{"formula": "am-InGaZnO4", "case": "Zn atom (bonded to 4 O; 3.58 Å from the defect) at interstitial H (charge -1; as a hydroxyl; nearest metals Ga at 2.2 Å, Zn at 2.4 Å, Ga at 2.4 Å, In at 2.9 Å and Ga at 3.0 Å)", "xc": "r²SCAN", "remark": "not checked against measurements; a learned potential made the glass; metals trap two of the electrons, and in HSE06 such forms are almost never as stable as charge +1; includes a lasting rearrangement of the glass; without the cell's charged background, about 0.2 eV higher per unit of positive charge; with the core hole its sign may differ", "initial-state zinc 1s core-electron binding energy minus its mean value in the film without defects [eV]": -0.24, "initial-state Zn 1s core-level binding energy shift relative to the same atom in the defect-free structure [eV]": -0.49}